{"formula": "diamond cubic Si", "case": "Ir on a lattice site, charge 0, spin 1/2, about C3v symmetry, nucleus: Si with 1 Ir at 2.31 Å and 3 Si at 2.35 to 2.39 Å, 2.31 Å from the atom with the most spin, mean of 3 alike", "xc": "HSE06", "remark": "rough, as it's sensitive to the k-mesh; the isotropic part lacks core polarization", "²⁹Si A-tensor principal component of least magnitude [MHz]": 2.12, "median-magnitude eigenvalue of A(²⁹Si) [MHz]": 3.79, "largest-magnitude principal value of the ²⁹Si hyperfine tensor [MHz]": -5.69}